Calculations on the etch step (*Si)SiBr3 + Br2(g) → *SiBr + SiBr4(g) (Br2 breaking the last Si-Si back bond; once the site has reacted with 2 HBr) on H-Si(100) surface (2×1, 1 H on each dimer atom) (lateral cell size: 1.18 nm²) with HSE06-D3(BJ)//r2SCAN+rVV10 (remark: not checked against measurements) yield an energy of adsorption before reaction (negative = favourable) of -0.40 eV.
Calculations on the second transition state in the aqueous oxidation of the Si-H bond of Si(OSiH3)(SiH3)2-H (a cluster model of silicon's native oxide) by ClO⁻ (3 further explicit waters, etchant at 1 mol/L, multistep oxidation; at this point: H-O forms, Si-H breaks and O-Cl breaks) with B3LYP-D4/C-PCM yield an interatomic distance r(Si-H) for the bond to the departing group of 1.600 Å and an imaginary frequency magnitude of 311 cm-1.
With r2SCAN, we obtain for an O atom (bonded to 1 Ga and 2 Zn at 1.86 to 2.00 Å) in amorphous GaZnO_x (Ga/Zn = 1/2) (quenched structure 6, no defects) (remark: such values missed their lab check; a learned potential made the glass) a ¹⁷O C_Q of 5.01 MHz and a quadrupolar asymmetry parameter η<sub>Q</sub> of 0.60.
With RPBE//r2SCAN+rVV10, we obtain for the reaction Zr(CH3COO)4* + 4 H* (on O) → Zr vacancy holding 4 H + Zr(CH3COO)4(g) at a top Zr atom (originally bonded to 6 O) on pristine monoclinic ZrO<sub>2</sub>(-111) (in-plane supercell area: 1.33 nm2) (remark: not checked against measurements; a state may be metastable) a desorption energy of the etching product of 0.51 eV.
Calculations on the GeClI<sub>3</sub> + HI → GeI<sub>4</sub> + HCl protolysis transition state in the gas phase (along the singlet reaction coordinate) with ωB97X-D3(BJ) yield an imaginary frequency magnitude of 464 cm-1 and a Hirshfeld partial charge summed over the first reactant's atoms of 0.06 e.
Calculations on the reaction La-O + HBr → La-Br + H-O of one molecule with one La-O bond in a-La<sub>2</sub>Si<sub>2</sub>O<sub>7</sub> (at a representative 2.64 Å La–O bond, with the attacked La coordinated by 8 O, and the leaving O by 1 Si and 3 La at 94°, 98° and 113° to that bond) with r2SCAN+rVV10 (remark: a learned potential made the glass; the molecule falls apart with no barrier; the attacked bond doesn't fully break) yield a calculated E<sub>g</sub>(Γ) of the product cell of 4.74 eV.
Calculations on a surface Hf atom (bonded to 6 O, and to O of the adsorbate; 1.9 Å below the adsorbate-free surface's top heavy atom; one of 2 alike) beside the adsorbed product of the step Fe(CO)5 → Fe(CO)4* + CO on hydroxylated m-HfO<sub>2</sub>(-111) with terminal and bridging OH coverages of 2.3 and 2.3 nm⁻² (0.76 nm⁻² coverage) with HSE06 ΔSCF on r2SCAN+rVV10 geometries (remark: its lab check passed, but had no case like this; its calibration, in a metal, may not carry over; the product may have lower forms; less sure, as electrons probably drifted into a level that the hole pulls down; less sure for a transition metal in a compound) yield a BE(Hf 4f7/2) relative to E<sub>vac</sub> of the surface prior to adsorption (single-line experimental calibration) of 21.53 eV.
Calculations on an O atom (neighbours Zn at 2.09 Å (which has 3 O), In at 2.11 Å (5 O), In at 2.11 Å (5 O), In at 2.33 Å (6 O); 2.56 Å from the defect) at interstitial H (charge -1; as H on metal; nearest metals Zn at 1.6 Å, In at 1.9 Å, In at 2.8 Å, Ga at 3.1 Å and In at 3.4 Å) in amorphous multicomponent oxide with In, Ga and Zn cations in a mole ratio of 3:2:1 with r2SCAN (remark: not checked against measurements; a learned potential made the glass; usually not the lowest form at this charge; includes a lasting rearrangement of the glass; without the cell's charged background, about 0.2 eV higher per unit of positive charge; with the core hole its sign may differ) yield an initial-state O 1s core-level shift (CLS) from the mean O binding energy in the defect-free film of 0.37 eV and an initial-state chemical shift of the O 1s XPS binding energy from the same atom's defect-free value of 1.18 eV.
With rev-vdW-DF2//r2SCAN+rVV10, we obtain for the etch step (*N)3Si(OH) + H2O(g) + H2O(g) → (*N)2Si(OH)2 + *NH + H2O(g) (H2O breaking the Si-N back bond, with a second H2O as the proton's relay) on amorphous Si3N4 with 4.3 NH2 and 4.3 NH per nm² (at the Si that starts bonded to O at 1.65, N at 1.73, N at 1.78 and N at 1.79 Å, whose 1.78 Å bond breaks, 1.16 nm² cell) (remark: not checked against measurements; its edge-sharing tetrahedra may be unusually reactive; one patch of a glass that a learned potential made; one site of one small amorphous model; the surface is metastable, as it has a lower form) an E<sub>rxn</sub> (non-interacting products minus non-interacting reactants) of -0.01 eV and a ΔE<sub>rxn</sub> from isolated reactants to adsorbed products (before desorption) of -0.50 eV.
With harmonic transition-state theory on rev-vdW-DF2, we obtain for the reaction AlI3* + NiCl2* → AlClI3* + NiCl* on Al-terminated NiAl(100) (remark: this method missed its lab check on barriers; an adsorbate has partly split; close to its periodic image, so may depend on the cell's size; further bonds break past the saddle) a log10 of the backward rate constant in site⁻¹ s⁻¹ at 300 °C and unit coverages of 5.9.
With r2SCAN, we obtain for interstitial H near the a-Al<sub>2</sub>O<sub>3</sub>/a-Si<sub>3</sub>N<sub>4</sub> interface (distance to interface 2 = 3.8 Å, in a-Si<sub>3</sub>N<sub>4</sub>, CN(N) = 1 at q = +1, CN(Si) = 1 at q = -1) (remark: one site in one model; its rebonding leaves an atom further out short of a bond; the H stays a proton, with its electrons on the stack's own atoms; not converged with the cell's size; its depth differs with its charge; the same calculation in HSE06 missed its lab check) a Hubbard U of the defect level, U_eff, with q = 0 as the middle charge state of -2.34 eV.
With LAK on r2SCAN geometries, we obtain for an In atom (bonded to 6 O; 3.73 Å from the defect) at an O vacancy (charge +2; the missing O was bonded to 3 In; nearest metals In at 2.1 Å, In at 2.3 Å, In at 2.4 Å, In at 3.0 Å and In at 3.2 Å) in amorphous In-Ga-Zn oxide (In:Ga:Zn = 5:1:6) (remark: such values missed their lab check, which had only other elements; a learned potential made the glass) a C_Q(¹¹⁵In) of -315 MHz.
With ωB97M-V//r2SCAN+rVV10, we obtain for the reaction Sn* + 4 F* + Hacnac(g) → Sn vacancy + SnF3(acnac)(g) + HF(g) (acnac = 4-iminopent-2-en-2-olate) at a top Sn atom (originally bonded to 5 O and 1 F) on fluorinated rutile SnO<sub>2</sub>(110) (9.3 F/nm²) (in-plane supercell area: 1.29 nm2) (remark: r2SCAN+rVV10 missed its lab check on which materials etch; sensitive to the slab's thickness) an overall reaction energy, normalised to the number of atoms removed of 5.28 eV.
With rev-vdW-DF2, we obtain for MoOF<sub>4</sub>* + Zn* → MoOF<sub>3</sub>* + ZnF* on Mo(110) (14.3 Zn/nm² precoverage) (periodic surface cell of 1.12 square nanometres) (remark: the barrier may be too low, as DFT didn't follow the whole path; DFT didn't follow the whole path) a Mo-F bond length in the transition state (breaking bond) of 1.96 Å, a F–Zn distance in the transition state, forming bond of 2.52 Å, an imaginary frequency of the transition state (magnitude, rigid slab) of 34 cm-1, a net adsorbate charge at the transition state from Bader analysis of -0.80 e and a ZPE correction to E<sub>a</sub>,fwd of -0.01 eV.
Calculations on an N atom (bonded to 3 Si at 1.74 to 1.79 Å; 3.6 Å from the defect's centre; 3.6 Å into the amorphous Si3N4 from the interface at the metal face (0001) of Al0.25Ga0.75N) at an N vacancy (charge +1; 5.3 Å into the amorphous Si3N4 from the interface at the N face (000-1) of Al0.25Ga0.75N) in a stack of Si<sub>3</sub>N<sub>4</sub>/Al<sub>0.25</sub>Ga<sub>0.75</sub>N structure with polar interfaces with HSE06 (remark: one small model of the interface; includes a wider rearrangement of the stack) yield an IAO partial charge on N in the ground state of -1.10 e.
Calculations on an ordered monolayer of the alkyne C8H6 (R-C≡CH → RCC* + ½ H2, R = phenyl) on clean Co(0001) (4.76 molecules per square nanometre, with 2 in the computational cell) with r2SCAN+rVV10 on rev-vdW-DF2 geometries (remark: not checked against measurements; uncertain by about 0.2 μB) yield a coating-induced spin moment change of the ferromagnetic slab of -0.7 μB per molecule.